Calculated properties

Q: What does r²SCAN give for Ir<sub>2</sub>RhCo<sub>3</sub> (11-20) in P3m1, trigonal (thickness t = 5.3 Å)?
A: The net spin moment is 1.22 μB per atom.

Q: What does GGA-PBEsol give for Er<sub>2</sub>O<sub>2</sub>Se (11-20) in P-3m1, trigonal (thickness t = 3.7 Å)?
A: The net spin moment is 1.20 μB per atom.

Task: estimate the HSE result for the (100) surface of Cd4MnS4Se in I-4 (4.6 Å film).
Answer: net spin moment 0.50 μB per atom

Q: What does HSE give for InCrO<sub>3</sub> (001) in Pnma, orthorhombic (thickness t = 5.2 Å) (remark: not the ground state)?
A: The net spin moment is 0.60 μB per atom.

Task: estimate the GGA-PBEsol result for Cr<sub>5</sub>Co (100) in Cmmm, orthorhombic (thickness t = 5.9 Å) (remark: doubtful).
Answer: net spin moment 0.34 μB per atom

Task: estimate the GGA-PBEsol result for FeCu3PtPd4 in Fmm2.
Answer: net spin moment 0.47 μB per atom

Q: What does r²SCAN give for a (100) film of Fe<sub>2</sub>Pt<sub>2</sub>Ni<sub>5</sub> (ca. 12 Å thick, in the ordered crystal's own setting, outermost Ni sites occupied by Co)?
A: The net spin moment is 1.41 μB per atom.

Task: estimate the GGA-PBEsol result for Co3Pt4Ni2 in C2/m.
Answer: net spin moment 0.91 μB per atom

Q: What does GGA-PBEsol give for TmAg2In in Fm-3m?
A: The net spin moment is 0.35 μB per atom.

Task: estimate the EV93 result for Rh<sub>2</sub>CoCu<sub>2</sub>Al<sub>5</sub> (010) in Amm2, orthorhombic (thickness t = 8.3 Å).
Answer: net spin moment 0.02 μB per atom

Q: What does HSE give for a (100) film of ZrCoPt<sub>2</sub> (~8 Å thick ({110} of the parent tetragonal lattice))?
A: The net spin moment is 0.34 μB per atom.

Q: What does rev-vdW-DF2 give for VMoS2Se2 in Cm?
A: The net spin moment is 0.13 μB per atom.

Task: estimate the r²SCAN result for Fe<sub>3</sub>PtNi<sub>3</sub> (100) in I4mm, tetragonal (thickness t = 5.1 Å) (remark: doubtful: the cells may differ in a second way, such as a distortion that only some of them made, so their differences needn't come from the stated change).
Answer: net spin moment 1.70 μB per atom

Q: What does r²SCAN give for RuIr2Co in P4/mmm (remark: doubtful)?
A: The net spin moment is 0.53 μB per atom.

Q: What does GGA-PBEsol give for Mn<sub>2</sub>Ni<sub>4</sub>Zn<sub>3</sub> (001) in C2/m, monoclinic (thickness t = 7.4 Å)?
A: The net spin moment is 0.80 μB per atom.

Task: estimate the TM result for MoCoNi in P3m1, trigonal.
Answer: net spin moment 0.39 μB per atom

Task: estimate the SOGGA result for LaPu<sub>2</sub>B<sub>6</sub>C<sub>3</sub> in R-3m, rhombohedral (remark: not the ground state).
Answer: net spin moment 0.76 μB per atom

Q: What does r²SCAN give for U<sub>2</sub>RuC<sub>2</sub> (001) in I4/mmm, tetragonal (thickness t = 18.5 Å)?
A: The net spin moment is 0.39 μB per atom.

Q: What does HSE give for Rh<sub>2</sub>Co<sub>3</sub>Ni in P3m1, trigonal?
A: The net spin moment is 1.41 μB per atom.

Task: estimate the GGA-PBEsol result for a (100) film of FePt<sub>2</sub>Ni<sub>8</sub> (ca. 12 Å thick, in the ordered crystal's own setting, outermost Pt sites occupied by Co).
Answer: net spin moment 0.92 μB per atom

Task: estimate the HSE result for cubic double perovskite Sr<sub>2</sub>NiMoO<sub>6</sub>.
Answer: net spin moment 0.20 μB per atom

Q: What does OFR2 give for Fe<sub>2</sub>Ir<sub>3</sub>Zn in P4/mmm, tetragonal?
A: The net spin moment is 0.69 μB per atom.

Task: estimate the GGA-PBEsol result for SmAgPb (10-10) in P6<sub>3</sub>mc, hexagonal (thickness t = 4.2 Å).
Answer: net spin moment 2.05 μB per atom

Task: estimate the r2SCAN+rVV10 result for CsRbMn<sub>2</sub>Br<sub>6</sub> in P-6m2, hexagonal (remark: not the ground state).
Answer: net spin moment 1.00 μB per atom

Task: estimate the r²SCAN result for La<sub>3</sub>CrAl<sub>3</sub>Ge<sub>2</sub> (10-10) in P-62m, hexagonal (thickness t = 6.2 Å).
Answer: net spin moment 0.47 μB per atom

Task: estimate the BLYP result for Nb<sub>2</sub>Co<sub>3</sub>Zn<sub>2</sub> (0001) in R-3m, rhombohedral (thickness t = 6.3 Å).
Answer: net spin moment 0.00 μB per atom

Task: estimate the GGA-PBEsol result for MnZrS<sub>3</sub> in P2<sub>1</sub>/m, monoclinic.
Answer: net spin moment 0.96 μB per atom

Q: What does vdW-DF2 give for double perovskite Ca<sub>2</sub>FeReO<sub>6</sub> (010) (thickness t = 5.5 Å)?
A: The net spin moment is 0.30 μB per atom.

Q: What does DFT-LDA give for Cs<sub>4</sub>RuO<sub>4</sub> in C2/m, monoclinic?
A: The net spin moment is 0.22 μB per atom.

Q: What does r²SCAN give for BaIrPdO<sub>6</sub> (11-20) in P312, trigonal (thickness t = 7.8 Å)?
A: The net spin moment is 0.04 μB per atom.

Task: estimate the GGA-PBEsol result for USbSe (100) in P4/nmm, tetragonal (thickness t = 8.2 Å).
Answer: net spin moment 0.82 μB per atom

Task: estimate the r²SCAN result for a (001) film of Pt<sub>6</sub>Ni<sub>2</sub>Al (ca. 8 Å thick, in the ordered crystal's own setting, outermost Pt sites occupied by Pd).
Answer: net spin moment 0.31 μB per atom